amorphous InGaZnO<sub>4</sub> quenched at 270 K/ps, In atom (bonded to 5 O; to 6 O without the defect; 3.46 Å from the defect) at an O vacancy holding two H (charge +2; as one H on metal and a hydroxyl; the missing O was bonded to 2 In and 1 Ga; nearest metals Ga at 1.8 Å, In at 2.4 Å, Zn at 2.9 Å, In at 3.0 Å and In at 3.7 Å)
functional: HSE06 on r2SCAN geometries
remark: such values missed their lab check, which had only other elements; a learned potential made the glass
C_Q(¹¹⁵In): 218 MHz

a-In–Ga–Zn–O with cation ratio In:Ga:Zn = 2:1:2, In atom (bonded to 5 O; 3.86 Å from the defect) at an O vacancy (charge +2; the missing O was bonded to 2 In, 1 Ga and 1 Zn; nearest metals Ga at 2.1 Å, Zn at 2.4 Å, In at 2.4 Å, In at 2.6 Å and Ga at 3.2 Å)
functional: LAK on r2SCAN geometries
remark: such values missed their lab check, which had only other elements; a learned potential made the glass
C_Q(¹¹⁵In): -315 MHz

In<sub>2</sub>O<sub>3</sub> with an amorphous structure, In atom (neighbours O at 2.02, 2.08, 2.12, 2.20 and 2.24 Å; nearest metal In at 3.22 Å; 2.21 Å from the defect) at an O vacancy (charge +2; the missing O was bonded to 3 In; nearest metals In at 2.2 Å, In at 2.4 Å, In at 2.6 Å, In at 3.2 Å and In at 3.6 Å)
functional: LAK on r2SCAN geometries
remark: such values missed their lab check, which had only other elements; a learned potential made the glass
C_Q(¹¹⁵In): -261 MHz
electric-field-gradient (EFG) asymmetry η: 0.59

a-In–Ga–Zn–O with cation ratio In:Ga:Zn = 4:2:3, In atom (bonded to 6 O at 2.12 to 2.39 Å), pristine, quenched model 4
functional: r2SCAN
remark: such values missed their lab check, which had only other elements; a learned potential made the glass
C_Q(¹¹⁵In): -181 MHz
electric-field-gradient (EFG) asymmetry η: 0.56

amorphous In-Ga-Zn oxide (In:Ga:Zn = 1:2:1), In atom (bonded to 6 O; 3.11 Å from the defect) at interstitial H (charge -1; as H on metal; nearest metals In at 1.8 Å, Ga at 2.2 Å, Ga at 2.7 Å, Zn at 3.1 Å and In at 3.1 Å)
functional: LAK on r2SCAN geometries
remark: such values missed their lab check, which had only other elements; a learned potential made the glass; usually not the lowest form at this charge
C_Q(¹¹⁵In): -170 MHz

amorphous InZnO_x (In/Zn = 1/1), In atom (bonded to 5 O at 2.06 to 2.24 Å), pristine, quenched model 2
functional: LAK on r2SCAN geometries
remark: such values missed their lab check, which had only other elements; a learned potential made the glass
C_Q(¹¹⁵In): 288 MHz

amorphous In-Ga-Zn oxide (In:Ga:Zn = 1:1:2), In atom (bonded to 6 O at 2.11 to 2.27 Å), defect-free, quenched sample 4
functional: r2SCAN with semicore states
remark: such values missed their lab check, which had only other elements; a learned potential made the glass
C_Q(¹¹⁵In): -175 MHz

a-In–Ga–Zn–O with cation ratio In:Ga:Zn = 10:1:1, In atom (bonded to 6 O; 3.66 Å from the defect) at an O vacancy holding one H (charge -1; as H on metal; the missing O was bonded to 4 In; nearest metals In at 2.2 Å, In at 2.2 Å, In at 2.2 Å, In at 2.3 Å and In at 3.6 Å)
functional: LAK on r2SCAN geometries
remark: such values missed their lab check, which had only other elements; a learned potential made the glass; it may ionize in a larger cell; metals trap two of the electrons, and in HSE06 such forms are almost never as stable as charge +1
C_Q(¹¹⁵In): 153 MHz

a-In–Ga–Zn–O with cation ratio In:Ga:Zn = 4:1:1, In atom (bonded to 6 O at 2.12 to 2.25 Å), pristine, quenched model 4
functional: LAK on r2SCAN geometries
remark: such values missed their lab check, which had only other elements; a learned potential made the glass
C_Q(¹¹⁵In): 106 MHz

amorphous In-Zn oxide (In:Zn = 1:5), In atom (bonded to 5 O; 3.56 Å from the defect) at an O vacancy holding two H (charge +2; as one H on metal and a hydroxyl; the missing O was bonded to 3 In; nearest metals In at 2.1 Å, In at 2.2 Å, In at 2.9 Å, Zn at 3.5 Å and In at 3.6 Å)
functional: LAK on r2SCAN geometries
remark: such values missed their lab check, which had only other elements; a learned potential made the glass; the sign means little, as η is near 1
C_Q(¹¹⁵In): -151 MHz

amorphous In-Ga oxide (In:Ga = 1:1), In atom (bonded to 6 O at 2.03 to 2.36 Å), defect-free, quenched sample 2
functional: r2SCAN
remark: such values missed their lab check, which had only other elements; a learned potential made the glass; the sign means little, as η is near 1
C_Q(¹¹⁵In): -256 MHz
electric-field-gradient (EFG) asymmetry η: 0.98

amorphous InGaO_x (In/Ga = 3/1), In atom (bonded to 6 O; 3.97 Å from the defect) at interstitial H (charge -1; as H on metal; nearest metals In at 1.8 Å, In at 1.9 Å, Ga at 2.8 Å, Ga at 3.0 Å and Ga at 3.7 Å)
functional: HSE06 on r2SCAN geometries
remark: such values missed their lab check, which had only other elements; a learned potential made the glass; usually not the lowest form at this charge
C_Q(¹¹⁵In): -149 MHz

a-In–Ga–Zn–O with cation ratio In:Ga:Zn = 2:1:1, In atom (bonded to 6 O; 3.13 Å from the defect) at interstitial H (charge +1; as a hydroxyl; nearest metals Ga at 2.5 Å, Zn at 2.6 Å, In at 2.7 Å, Zn at 2.8 Å and In at 3.0 Å)
functional: HSE06 on r2SCAN geometries
remark: such values missed their lab check, which had only other elements; a learned potential made the glass; includes a lasting rearrangement of the glass
C_Q(¹¹⁵In): 276 MHz

amorphous In-Ga-Zn oxide (In:Ga:Zn = 3:1:2), In atom (bonded to 7 O at 2.14 to 2.43 Å), defect-free, quenched sample 6
functional: HSE06 on r2SCAN geometries
remark: such values missed their lab check, which had only other elements; a learned potential made the glass
C_Q(¹¹⁵In): -128 MHz

amorphous InZnO_x (In/Zn = 1/2), In atom (bonded to 5 O; 3.78 Å from the defect) at interstitial H (charge -1; as H on metal; nearest metals Zn at 1.7 Å, Zn at 1.8 Å, In at 2.1 Å, Zn at 3.1 Å and Zn at 3.7 Å)
functional: HSE06 on r2SCAN geometries
remark: such values missed their lab check, which had only other elements; a learned potential made the glass; usually not the lowest form at this charge
C_Q(¹¹⁵In): -115 MHz

a-In–Ga–Zn–O with cation ratio In:Ga:Zn = 3:2:1, In atom (bonded to 6 O; 3.70 Å from the defect) at an O vacancy (charge +2; the missing O was bonded to 2 In and 1 Ga; nearest metals In at 2.0 Å, In at 2.4 Å, Ga at 2.6 Å, Ga at 3.0 Å and Ga at 3.4 Å)
functional: LAK on r2SCAN geometries
remark: such values missed their lab check, which had only other elements; a learned potential made the glass; the sign means little, as η is near 1
C_Q(¹¹⁵In): -167 MHz

a-In–Ga–Zn–O with cation ratio In:Ga:Zn = 5:1:6, In atom (bonded to 6 O; 3.15 Å from the defect) at interstitial H (charge -1; as H on metal; nearest metals In at 1.9 Å, Zn at 1.9 Å, Zn at 3.0 Å, In at 3.1 Å and In at 3.3 Å)
functional: LAK on r2SCAN geometries
remark: such values missed their lab check, which had only other elements; a learned potential made the glass; usually not the lowest form at this charge
C_Q(¹¹⁵In): -179 MHz